Task: estimate the r²SCAN result for S_Cl (6-fold site) in Cs₂ScCl₅ [P4/mmm] (1 of 20 replaced).
Answer: total spin magnetic moment of the cell 1 μB and largest atomic spin magnetic moment 0.469 μB

Q: What does PBEsol+D3 give for Sb_Te (site 1 of 3) in ordered Ga₀.₅Al₀.₅Te₀.₃₇₅Se₀.₆₂₅ [P3m1] (1 of 9 replaced) (remark: doubtful)?
A: The total spin magnetic moment of the cell is 0.431 μB and the largest atomic spin magnetic moment is 0.097 μB.